1. Ga2O3 in the amorphous phase, Ga atom (bonded to 5 O; to 4 O without the defect; 2.97 Å from the defect) at interstitial H (charge -1; as a hydroxyl; nearest metals Ga at 2.5 Å, Ga at 2.5 Å, Ga at 2.8 Å, Ga at 3.0 Å and Ga at 3.0 Å): r²SCAN (remark: such values missed their lab check; a learned potential made the glass; metals trap two of the electrons, and in HSE06 such forms are almost never as stable as charge +1; includes a lasting rearrangement of the glass; the sign means little, as η is near 1) ⁷¹Ga NMR quadrupolar coupling parameter C_Q -18.0 MHz, η_Q 0.97
2. amorphous In-Ga oxide (In:Ga = 1:1), Ga atom (bonded to 4 O; to 5 O without the defect; 2.72 Å from the defect) at an O vacancy (charge 0; the missing O was bonded to 1 In and 3 Ga; nearest metals In at 1.5 Å, Ga at 1.6 Å, Ga at 2.7 Å, Ga at 2.7 Å and Ga at 3.1 Å): LAK on r²SCAN geometries (remark: such values missed their lab check; a learned potential made the glass; includes a lasting rearrangement of the glass; the sign means little, as η is near 1) ⁷¹Ga NMR quadrupolar coupling parameter C_Q 15.2 MHz
3. amorphous In-Ga-Zn oxide (In:Ga:Zn = 2:2:1), Ga atom (bonded to 4 O at 1.83 to 1.92 Å), defect-free, quenched sample 3: HSE06 on r²SCAN geometries (remark: such values missed their lab check; a learned potential made the glass) ⁷¹Ga NMR quadrupolar coupling parameter C_Q 23.7 MHz
4. amorphous In-Ga-Zn oxide (In:Ga:Zn = 2:1:1), Ga atom (bonded to 4 O; 3.94 Å from the defect) at interstitial H (charge -1; as H on metal; nearest metals Zn at 1.6 Å, Zn at 1.7 Å, In at 2.6 Å, Ga at 2.9 Å and Zn at 3.2 Å): r²SCAN (remark: such values missed their lab check; a learned potential made the glass; usually not the lowest form at this charge; includes a lasting rearrangement of the glass) ⁷¹Ga NMR quadrupolar coupling parameter C_Q 21.1 MHz, η_Q 0.68
5. amorphous Ga-Zn oxide (Ga:Zn = 5:1), Ga atom (bonded to 4 O; 3.87 Å from the defect) (the higher in coupling of 2 such) at an O vacancy holding one H (charge -1; as H on metal; the missing O was bonded to 3 Ga; nearest metals Ga at 1.6 Å, Ga at 1.8 Å, Ga at 2.1 Å, Ga at 3.4 Å and Ga at 3.4 Å): HSE06 on r²SCAN geometries (remark: such values missed their lab check; a learned potential made the glass; metals trap two of the electrons, and in HSE06 such forms are almost never as stable as charge +1) ⁷¹Ga NMR quadrupolar coupling parameter C_Q 13.6 MHz
6. amorphous InGaZnO4 (cooled at 270 K/ps), Ga atom (bonded to 4 O; 3.32 Å from the defect) at an O vacancy (charge +2; the missing O was bonded to 1 In, 1 Ga and 2 Zn; nearest metals Ga at 2.2 Å, In at 2.4 Å, Zn at 2.7 Å, Zn at 2.9 Å and Ga at 3.3 Å): HSE06 on r²SCAN geometries (remark: such values missed their lab check; a learned potential made the glass) ⁷¹Ga NMR quadrupolar coupling parameter C_Q 11.2 MHz
7. amorphous oxide with a metal composition of In:Ga:Zn = 5:1:3, Ga atom (with a share of the trapped electrons; neighbours O at 1.86, 1.91 and 1.94 Å; nearest metal Zn at 2.38 Å; 1.71 Å from the defect) at an O vacancy (charge 0; the missing O was bonded to 2 In, 1 Ga and 1 Zn; nearest metals Ga at 1.7 Å, Zn at 1.7 Å, In at 2.5 Å, In at 3.0 Å and Ga at 3.5 Å): HSE06 on r²SCAN geometries (remark: such values missed their lab check; a learned potential made the glass) ⁷¹Ga NMR quadrupolar coupling parameter C_Q -28.0 MHz, η_Q 0.41
8. amorphous oxide with a metal composition of In:Ga:Zn = 2:3:1, Ga atom (bonded to 4 O at 1.84 to 1.95 Å), undefected host, quenched structure no. 2: r²SCAN with semicore states (remark: such values missed their lab check; a learned potential made the glass; the sign means little, as η is near 1) ⁷¹Ga NMR quadrupolar coupling parameter C_Q 23.1 MHz
9. amorphous In-Ga mixed oxide with a molar In-to-Ga ratio of 1:5, Ga atom (bonded to 4 O; 2.92 Å from the defect) at an O vacancy holding one H (charge +1; as H on metal; the missing O was bonded to 3 Ga; nearest metals Ga at 2.0 Å, Ga at 2.2 Å, Ga at 2.7 Å, Ga at 3.0 Å and Ga at 3.3 Å): r²SCAN (remark: such values missed their lab check; a learned potential made the glass; includes a lasting rearrangement of the glass) ⁷¹Ga NMR quadrupolar coupling parameter C_Q 15.0 MHz, η_Q 0.72
10. amorphous oxide with a metal composition of In:Ga:Zn = 3:2:1, Ga atom (bonded to 4 O; 3.70 Å from the defect) at an O vacancy (charge 0; the missing O was bonded to 2 In and 2 Ga; nearest metals In at 1.9 Å, Ga at 2.2 Å, In at 2.3 Å, Ga at 2.4 Å and In at 2.9 Å): LAK on r²SCAN geometries (remark: such values missed their lab check; a learned potential made the glass) ⁷¹Ga NMR quadrupolar coupling parameter C_Q 23.7 MHz
11. amorphous oxide with a metal composition of In:Ga:Zn = 2:1:2, Ga atom (bonded to 5 O; 3.44 Å from the defect) at interstitial H (charge -1; as H on metal; nearest metals Zn at 1.6 Å, Zn at 1.7 Å, Ga at 2.8 Å, Zn at 3.3 Å and Ga at 3.3 Å): HSE06 on r²SCAN geometries (remark: such values missed their lab check; a learned potential made the glass; usually not the lowest form at this charge) ⁷¹Ga NMR quadrupolar coupling parameter C_Q -16.2 MHz
12. amorphous oxide with a metal composition of In:Ga:Zn = 10:1:1, Ga atom (bonded to 5 O; 3.50 Å from the defect) at interstitial H (charge +1; as a hydroxyl; nearest metals In at 2.5 Å, In at 2.6 Å, In at 2.7 Å, In at 2.9 Å and In at 3.1 Å): r²SCAN (remark: such values missed their lab check; a learned potential made the glass; includes a lasting rearrangement of the glass) ⁷¹Ga NMR quadrupolar coupling parameter C_Q 7.2 MHz, η_Q 0.07